{"compound": "the reaction Si(CH3)3(OC(CF3)(CHC(CF3)(O)))* → hfac* + Si(CH3)3* on Ir(111)", "system": "hfac: hexafluoroacetylacetonate", "method": "r²SCAN+rVV10//rev-vdW-DF2", "remark": "the same calculation in rev-vdW-DF2 missed its lab check", "activation barrier from the adsorbed reactant [eV]": 1.26, "energy of the transition state relative to the gas-phase reactant [eV]": -1.55}
{"compound": "the reaction CCHCHCCHC* → CCHCHC* + CHC* on Ru(0001)", "method": "r²SCAN+rVV10//rev-vdW-DF2", "remark": "the same calculation in rev-vdW-DF2 missed its lab check", "activation barrier from the adsorbed reactant [eV]": 1.12}
{"compound": "the reaction HCOOH* → HCO* + OH* on Mo(110) precovered with 5.3 Br per nm²", "system": "1.12 nm² cell", "method": "optB88-vdW//rev-vdW-DF2", "remark": "the same calculation in rev-vdW-DF2 missed its lab check on clean surfaces' barriers; the layer rearranges into a higher form than its reference, and a lower one may exist", "activation barrier from the adsorbed reactant [eV]": 0.26, "reverse activation barrier from the separately adsorbed products [eV]": 1.64, "energy of the transition state less that on the clean surface, both relative to the gas [eV]": 0.72}
{"compound": "the reaction AlH(CH3)2Cl* → Al(CH3)2Cl* + H* on Al-terminated γ-TiAl(110)", "method": "RPBE//rev-vdW-DF2", "remark": "a bond is so stretched that an adsorbate may be little more than its pieces; the saddle has no imaginary mode on a rigid slab", "activation barrier from the adsorbed reactant [eV]": 0.00}
{"compound": "the reaction SiBrN(CH3)2* → SiN(CH3)2* + Br* on Si-terminated C54-TiSi2(111)", "method": "r²SCAN+rVV10//rev-vdW-DF2", "remark": "the same calculation in rev-vdW-DF2 missed its lab check", "activation barrier from the adsorbed reactant [eV]": 0.56}
{"compound": "reaction SiCl* → Cl* + Si* on Si-terminated Mo3Si(110)", "method": "r²SCAN+rVV10//rev-vdW-DF2", "remark": "the same calculation in rev-vdW-DF2 missed its lab check", "activation barrier from the adsorbed reactant [eV]": 0.36}
{"compound": "the reaction Mo((CH3)3CN)(N(CH3)2)2* → Mo(N(CH3)2)2* + (CH3)3CN* on Si-terminated tetragonal MoSi2(112)", "method": "rev-vdW-DF2", "remark": "this method missed its lab check; the barrier may be far too high, as the path may not begin at the reactant's lowest pose", "activation barrier from the adsorbed reactant [eV]": 0.95}
{"compound": "conversion of Ta(CH3O)3(NH2)* to Ta(CH3OH)(CH3O)2(NH)* on N-terminated ε-TaN(10-11)", "method": "r²SCAN+rVV10//rev-vdW-DF2", "remark": "the same calculation in rev-vdW-DF2 missed its lab check", "activation barrier from the adsorbed reactant [eV]": 1.22}
{"compound": "surface reaction Al(C2H5)F2_ads → Al(C2H5)F_ads + F_ads on CoAl(110), Al/Co termination", "method": "r²SCAN+rVV10//rev-vdW-DF2", "remark": "the same calculation in rev-vdW-DF2 missed its lab check; the slab's lower magnetic state isn't used", "activation barrier from the adsorbed reactant [eV]": 0.48, "energy of the transition state relative to the gas-phase reactant [eV]": -1.47}
{"compound": "loss of one Cl atom from adsorbed SiCl2I to the surface, forming SiClI* and Cl*, on Si-terminated NiSi2(111)", "method": "r²SCAN+rVV10//rev-vdW-DF2", "remark": "the same calculation in rev-vdW-DF2 missed its lab check", "activation barrier from the adsorbed reactant [eV]": 0.97}
{"compound": "N(CH3)2 transfer from Al(N(CH3)2)3F* to the Al-terminated Al3Ta(110) surface to give Al(N(CH3)2)2F* and N(CH3)2*", "method": "optB88-vdW//rev-vdW-DF2", "remark": "the same calculation in rev-vdW-DF2 missed its lab check; the barrier may be too low, as DFT didn't follow the whole path", "activation barrier from the adsorbed reactant [eV]": 0.32}
{"compound": "the reaction Ti(CH3)2* → Ti(CH3)* + CH3* on Si-terminated TiSi(210) (axes b < c < a)", "method": "r²SCAN+rVV10//rev-vdW-DF2", "remark": "the same calculation in rev-vdW-DF2 missed its lab check", "activation barrier from the adsorbed reactant [eV]": 1.18}
{"compound": "surface reaction PH3_ads → PH2_ads + H_ads on NiAl(110), Al/Ni termination", "method": "optB88-vdW//rev-vdW-DF2", "remark": "the same calculation in rev-vdW-DF2 missed its lab check", "activation barrier from the adsorbed reactant [eV]": 0.38, "energy of the transition state relative to the gas-phase reactant [eV]": -0.50}
{"compound": "reaction Al(MeCp)I2* → AlI2* + (MeCp)* on Al/Sc-terminated Al3Sc(111)", "method": "RPBE//rev-vdW-DF2", "activation barrier from the adsorbed reactant [eV]": 0.14, "energy of the transition state relative to the gas-phase reactant [eV]": -0.67}
{"compound": "reaction of adsorbed cyclopentadienyl to give adsorbed CHCHCHCHCH on the (110) surface of tungsten", "method": "r²SCAN+rVV10//rev-vdW-DF2", "remark": "the same calculation in rev-vdW-DF2 missed its lab check", "activation barrier from the adsorbed reactant [eV]": 0.47}
{"compound": "the reaction CH3OH* → CH3* + OH* on Rh(111) precovered with 6.0 Cl per nm²", "system": "1.01 nm² cell", "method": "rev-vdW-DF2", "remark": "this method missed its lab check on clean surfaces' barriers", "activation barrier from the adsorbed reactant [eV]": 1.84, "reverse activation barrier from the separately adsorbed products [eV]": 1.53, "energy of the transition state relative to the gas-phase reactant [eV]": 1.09, "energy of the transition state less that on the clean surface, both relative to the gas [eV]": -0.09}
{"compound": "C2H4* → CH2CH* + H* step on the Si-terminated IrSi(011) slab (axes b < a < c)", "method": "optB88-vdW//rev-vdW-DF2", "remark": "the same calculation in rev-vdW-DF2 missed its lab check", "activation barrier from the adsorbed reactant [eV]": 0.77, "energy of the transition state relative to the gas-phase reactant [eV]": -0.31}
{"compound": "C6H6* dissociation to cyclo[CCHCHCHCHCH]* and H* over Ni(111)", "method": "r²SCAN+rVV10//rev-vdW-DF2", "remark": "the same calculation in rev-vdW-DF2 missed its lab check", "activation barrier from the adsorbed reactant [eV]": 1.21, "energy of the transition state relative to the gas-phase reactant [eV]": -0.67}
{"compound": "reaction SiH3I* → SiH3* + I* on Si-terminated ZrSi2(021) (axes c < a < b)", "method": "RPBE//rev-vdW-DF2", "activation barrier from the adsorbed reactant [eV]": 0.08, "energy of the transition state relative to the gas-phase reactant [eV]": 0.16}
{"compound": "O3(a) → O2(a) + O(a) on the Pt(111) facet", "method": "rev-vdW-DF2", "remark": "this method missed its lab check; it probably has a faster way to split", "activation barrier from the adsorbed reactant [eV]": 0.07, "energy of the transition state relative to the gas-phase reactant [eV]": -1.79}
{"compound": "reaction Ru(C6H6)(chd)* → Ru(chd)* + C6H6* on Ru/Si-terminated CsCl-type RuSi(110)", "system": "chd: 1,3-cyclohexadiene", "method": "rev-vdW-DF2", "remark": "this method missed its lab check; only an estimate, as no saddle converged", "activation barrier from the adsorbed reactant [eV]": 2.15, "energy of the transition state relative to the gas-phase reactant [eV]": 1.31}
{"compound": "Al(N(CH3)2)F2* → AlF2* + N(CH3)2* on the Al-terminated RuAl(100) surface", "method": "optB88-vdW//rev-vdW-DF2", "remark": "the same calculation in rev-vdW-DF2 missed its lab check", "activation barrier from the adsorbed reactant [eV]": 1.33, "energy of the transition state relative to the gas-phase reactant [eV]": -1.71}
{"compound": "elementary reaction *Al(Me-amd)(C2H5)2 → *Al(Me-amd)(C2H5) + *C2H5 on RhAl(110) (Al/Rh termination)", "system": "Me-amd: N,N'-dimethylacetamidinate", "method": "r²SCAN+rVV10//rev-vdW-DF2", "remark": "the same calculation in rev-vdW-DF2 missed its lab check", "activation barrier from the adsorbed reactant [eV]": 0.22, "energy of the transition state relative to the gas-phase reactant [eV]": -1.82}
{"compound": "the reaction Al(Cp)* → Al* + (Cp)* on Al-terminated θ-CuAl2(001) precovered with 10.9 Al per nm²", "system": "1.46 nm² cell", "method": "r²SCAN+rVV10//rev-vdW-DF2", "remark": "the same calculation in rev-vdW-DF2 missed its lab check on clean surfaces' barriers; the surface itself rearranges", "activation barrier from the adsorbed reactant [eV]": 0.76}
{"compound": "loss of one H atom from adsorbed CH3CCH to the surface, forming CH3CC* and H*, on Si-terminated TaSi2(10-12)", "method": "optB88-vdW//rev-vdW-DF2", "remark": "the same calculation in rev-vdW-DF2 missed its lab check; the surface itself rearranges", "activation barrier from the adsorbed reactant [eV]": 1.01, "energy of the transition state relative to the gas-phase reactant [eV]": -1.45}
{"compound": "Cu(111)-mediated cleavage BHOCH(CH2N(CH3)2)(CH3)_ads → dmap_ads + BH_ads", "system": "dmap: 1-dimethylamino-2-propoxide", "method": "r²SCAN+rVV10//rev-vdW-DF2", "remark": "the same calculation in rev-vdW-DF2 missed its lab check", "activation barrier from the adsorbed reactant [eV]": 1.46}